Within PBEsol+DMFT, lanthanum on the barium site (8-fold site) in Ba3Mn2S6 (space group Fmmm) (1 in 9) is found to have a maximum PM-phase persistent d-shell moment of 3.790 Bohr magnetons and an instantaneous d-shell moment (maximum over sites) of 3.931 Bohr magnetons.
A neutral missing tellurium atom (site 1 of 3) in Sb2SSeTe (space group P1) (30-atom cell) was studied in rVV10 (remark: doubtful: it relaxed to a cell whose proportions differ from the given one's by over 8%), where its electronic density of states near the Fermi level (within about 0.4 eV) equals 0.160 states/eV per atom.
Within rVV10, a neutral S vacancy in BiSBr (space group P21/m) (24-atom cell, from the pure elements) is found to have a defect formation enthalpy ΔH_f of 1.60 eV.
Phosphorus on the sulfur site (next to 1 Pt and 2 Sn) in Sn2PtS6 (space group C2/m) (1 in 18) was studied in MS2 (remark: doubtful: it includes the strain energy of another functional's geometry), where its substitution energy E_sub equals 2.09 eV.
The (11-20) face of KClF2 (space group R-3m) (13.0 Å film) was studied in GGA-PBEsol, where its calculated band gap equals 3.12 eV.
Within r2SCAN+SOC, a neutral tungsten-on-tantalum antisite defect (site 2 of 3) in Ta3W2Mo3P8 (space group Pm) (32-atom cell) is found to have an electronic density of states near the Fermi level (within about 0.4 eV) of 0.395 states/eV per atom.
Within DFT-LDA, Pt substituting for Nb in 2H-NbSe2 (space group P63/mmc) (1 in 8) (remark: doubtful: the average over energy may be far from the value at the Fermi level itself, and can even change the other way) is found to have an electronic density of states near the Fermi level (within about 0.4 eV) of 0.532 states/eV per atom.
Within r²SCAN, a neutral Ta-on-Ru antisite in TaRu2Pt (space group P4/mmm) (32-atom cell) is found to have a mean outward relaxation of the nearest neighbours around the defect of 0.038 angstrom and a largest atomic shift in the host crystal of 0.134 angstrom.
Gallium on the magnesium site (site 1 of 2) in dimagnesium silicate (Mg2SiO4) (space group P-3m1) (1 in 12) was studied in GGA-PBEsol, where its calculated largest eigenvalue gap in the neighborhood of the Fermi level equals 2.851 eV and its calculated E_LUMO − E_HOMO equals 0.208 eV. Experimentally, undoped Mg2SiO4 (forsterite, Pnma) has a band gap of 8.7 eV (300 K, normal-incidence specular reflectance).
Within optB88-vdW, Fe substituting for Pt in PtNiAl3 (space group P3m1) (1 in 6) (remark: doubtful: it includes the strain energy of another functional's geometry) is found to have a substitution energy E_sub of 1.95 eV.
Within PBEsol+DMFT, YCoAl5 (space group P4/mmm) is found to have a maximum PM-phase persistent d-shell moment of 0.065 Bohr magnetons and an instantaneous d-shell moment (maximum over sites) of 1.317 Bohr magnetons.
Within DFT-LDA, HfVZrCrN4 (space group Pmm2) is found to have an electronic density of states near the Fermi level (within about 0.4 eV) of 0.557 states/eV per atom, a DOS spin polarization near E_F of 19.64 % and a largest local spin magnetic moment μ_spin of 2.206 Bohr magnetons.
P substituting for O (site 2 of 4) in CaTe3O8 (space group C2/c) (1 in 16) was studied in sX-LDA, where its calculated largest eigenvalue gap in the neighborhood of the Fermi level equals 1.327 eV, its calculated E_LUMO − E_HOMO equals 1.327 eV, its net spin magnetization integrated over the cell equals 1 Bohr magnetons and its largest local spin magnetic moment μ_spin equals 0.379 Bohr magnetons.
TiW4Si10 (space group I4/mmm) was studied in MS-B86bl, where its electronic density of states near the Fermi level (within about 0.4 eV) equals 0.193 states/eV per atom.
Manganese on the nickel site in Ni2Zn3Ge (space group Fd-3m) (1 in 8) was studied in BEEF-vdW, where its electronic density of states near the Fermi level (within about 0.4 eV) equals 0.363 states/eV per atom, its DOS spin polarization near E_F equals -5.90 %, its net spin magnetization integrated over the cell equals 3.027 Bohr magnetons and its largest local spin magnetic moment μ_spin equals 2.530 Bohr magnetons.
A neutral missing tin atom in Zr2Sn (space group I4/mcm) (24-atom cell) was studied in r2SCAN+SOC, where its electronic density of states near the Fermi level (within about 0.4 eV) equals 0.641 states/eV per atom.
Within EV93, calcium on the sodium site in NaLi2LaBi2 (space group C2/m) (1 in 4) (remark: doubtful) is found to have a net spin magnetization integrated over the cell of 0.396 Bohr magnetons and a largest local spin magnetic moment μ_spin of 0.042 Bohr magnetons.
Tellurium on the selenium site (next to 1 Sn and 2 Ta) in VSn2TaSe8 (space group P2/m) (1 in 16) was studied in r2SCAN+D3(BJ), where its electronic density of states near the Fermi level (within about 0.4 eV) equals 0.403 states/eV per atom.
Within vdW-DF3-opt2, Y4CNSe2 (space group P2/m) is found to have an electronic density of states near the Fermi level (within about 0.4 eV) of 0.256 states/eV per atom.
Nb2PdSi2 (space group P4/mbm) was studied in HSE, where its electronic density of states near the Fermi level (within about 0.2 eV) equals 0.424 states/eV per atom.
Within GGA-PBEsol, a neutral Ag vacancy in Mg4Ag2Cu (space group R-3m) (28-atom cell) is found to have an electronic density of states near the Fermi level (within about 0.4 eV) of 0.336 states/eV per atom.
Within PET-OMAD-S (machine-learned potential), LiMgRh8Zn2Ga4 (space group I4/mmm) is found to have a bulk modulus K of 174 GPa.
InAl8 (space group I4/mmm) was studied in GGA-PBEsol, where its elastic stiffness constant C33 equals 113.9 GPa, its elastic stiffness constant C44 equals 22.83 GPa, its Poisson's ratio from the Hill-averaged bulk and shear moduli equals 0.368, its longitudinal wave velocity of the polycrystalline aggregate equals 5.385 km s⁻¹, its v_t (polycrystal) equals 2.461 km s⁻¹ and its Debye temperature Θ_D from the average sound velocity equals 319.6 K.
Within DFT-LDA, MgCd3Te4 (space group P-43m) is found to have an electron band mass of 0.09 mₑ.